Calculated properties

| formula | symmetry | case | functional | remark | result |
|---|---|---|---|---|---|
| the gas-phase reaction Pt(dmamp)2 → Pt(dmamp) + dmamp | - | dmamp: 1-dimethylamino-2-methyl-2-propoxo | ωB97M-V//PBE0-D3(BJ) | not checked against measurements | bond dissociation enthalpy at 298 K 520.4 kJ mol⁻¹; Gibbs free energy of reaction at 298 K and 1 bar 442 kJ mol⁻¹; Gibbs free energy of reaction at 500 K and 1 bar 387 kJ mol⁻¹; Gibbs free energy of reaction at 700 K and 1 bar 334 kJ mol⁻¹ |
| reaction Ir(MeCp)(chd)* + O* → Ir(MeCp)* + cyclo[CH(O)CHCH2CH2CHCH]* on Ir(111) | - | chd: 1,3-cyclohexadiene | r2SCAN+rVV10//rev-vdW-DF2 | the same calculation in rev-vdW-DF2 missed its lab check; the path may rise further; only an estimate, as no saddle converged | reaction barrier referenced to the separately adsorbed reactants 1.14 eV |
| the aqueous equilibrium [WO4]²⁻ + H2O2 ⇌ [WO3(O2)]²⁻ + H2O | - | ligand, in any protonation state: peroxide | PBE0-D3(BJ)/SMD//B3LYP-D4 with no outer waters | not checked against measurements, and ωB97M-V/SMD's mean absolute error on binding constants is 8.1 log units | decimal logarithm of the equilibrium constant K at 25 °C 2.6 |
| N on O's site in amorphous InGaZnO4 (cooled at 3 K/ps) | - | at an O site originally bonded to Ga at 1.82 Å, Zn at 1.91 Å, In at 2.07 Å | DFT-HSE06 | a learned potential made the glass; not checked against measurements, and a related check on crystals missed; the RPA puts such levels lower in energy; one site in one model | Ec − ε(+1/-1) 0.62 eV |
| clean Ru(0001) | - | reaction Ta(NtBu)(NMe2)3 → C10H26N4Ta* + H* (by C-H scission; Ta(NtBu)(NMe2)3 = (tert-butylimido)tris(dimethylamido)tantalum) at a full inhibitor layer of (dimethylamino)trimethylsilane (bound by SiMe3(NMe2) → SiC5H14N* + ½ H2; 1.9 per nm²), cell footprint 1.57 nm² | r2SCAN+rVV10 | not checked against measurements; the inhibitors move aside, over an unknown barrier | reaction energy from the separated reactants to the adsorbed products 0.05 eV |
| gas-phase dissociative ionization e⁻ + B(SiMe3)Cl2 → BCl2 + SiMe3⁺ + 2 e⁻ | - | - | PBE0-D3(BJ)//ωB97X-D3(BJ) | not checked against measurements | thermodynamic energy threshold E_thr at 0 K 9.93 eV |
| an SnS-type monolayer of SnS | - | relaxed from a polar start | PBEsol with spin-orbit coupling | not checked against measurements | valence band maximum relative to the vacuum above (at 0.80 of the way from Γ to X) -4.455 eV; conduction band minimum at 0.80 of the way along Γ–Y relative to the top vacuum level -3.277 eV |
| α-cristobalite SiO₂(101) at a single-silanol coverage of 4.9 groups/nm² | - | etch step (*O)2GeF2 + HCl(g) → (*O)GeClF2 + *OH (HCl breaking the Ge-O back bond; once the site has reacted with 1 HF; Ge in place of the reacting Si atom), computational cell spanning 1.63 nm² in the surface plane | r2SCAN+rVV10 | not checked against measurements | E_ads of the reactant (negative if bound) -0.44 eV; reaction energy from separated reactants to product -0.48 eV |
| P* on Si-terminated TaSi₂(101̄2) (* = surface-bound atom) | - | - | rev-vdW-DF2 | - | net Bader charge of the adsorbate -1.03 e; ΔΦ upon adsorption (1 adsorbate per 1.53 nm²) 0.01 eV; highest harmonic vibrational frequency of the adsorbate 321 cm^-1 |
| copper (100) surface, bare before adsorption, with 7.9 × 10¹⁴ Br atoms/cm² adsorbed | - | reaction Br(g) → Br(surface), simulation cell with a 1.01 nm² cross-section parallel to the surface | rev-vdW-DF2//r2SCAN+rVV10 | r2SCAN+rVV10 missed its lab check | mean energy change of the reaction on going from zero to this coverage -3.07 eV |
| H/Si(110) (H-capped everywhere but the reacting site) | - | band of the bend of H bonded to two Si (one mode per cell) at the reacting site after the step SiH3* → SiH* + H2(g) (at two bonded surface atoms (Ge-SiH3 and Ge-H)), cell covering 1.3 square nanometres | r2SCAN+rVV10 | the product may have lower forms | harmonic frequency 681 cm^-1; harmonic frequency with H replaced by D 489 cm^-1 |
| Sc(N(CH3)2)3 adsorbed on Al/Sc-terminated Al3Sc(111) | - | - | rev-vdW-DF2 | - | change in zero-point energy upon adsorption 0.05 eV; net Bader charge of the adsorbate -0.49 e; ΔΦ upon adsorption (1 adsorbate per 2.03 nm²) -0.62 eV; highest harmonic vibrational frequency of the adsorbate 3003 cm^-1 |
| wurtzite InN | P6₃mc | substitutional Ce on the In site (Ce(In)) | DFT-r2SCAN | - | r_min(Ce–N), charge state q = +1 2.23 Å; Ce displacement from the ideal lattice site, charge state +1 0.08 Å |
| Si₃Ge (P-4m2) doped with 7.5×10²⁰ cm⁻³ phosphorus (6.25% of the Ge sites) | - | atomically ordered alloy, neutral dopants on a regular lattice, r2SCAN cell of the dopant-free crystal, SOC off | TASK on r2SCAN geometries | not checked against measurements | shift of the valence band maximum on doping, referenced to the host atomic cores -0.070 eV; VBM spectral weight 98 %; phosphorus character of the valence band edge 1.4 %; ΔE_CBM (doped minus undoped, host cores aligned) -0.096 eV; band-unfolding weight of the CBM state 98 %; P contribution to the conduction band minimum 4.0 % |
| the transition state of the gas-phase abstraction NbI5 + CH3 → NbI4 + CH3I | - | doublet path | ωB97X-D3(BJ) | - | abs(ν_imag) 128 cm^-1; Hirshfeld fragment charge (first reactant) -0.01 e; net unpaired spin population on the atoms from the first reactant 0.15 |
| gaseous HfCl3 | - | name: hafnium trichloride | binary-encounter-Bethe (BEB) theory on Hartree-Fock orbitals with an ωB97M-V threshold | not checked against measurements; Hartree-Fock's electronic state may differ from DFT's | electron-impact total ionization cross section (TICS) at 70 eV 13.0 Å²; electron-impact total ionization cross section (TICS) at 100 eV 12.5 Å²; electron-impact total ionization cross section (TICS) at 200 eV 9.69 Å²; electron-impact total ionization cross section (TICS) at 500 eV 5.59 Å²; electron-impact total ionization cross section (TICS) at 1000 eV 3.36 Å² |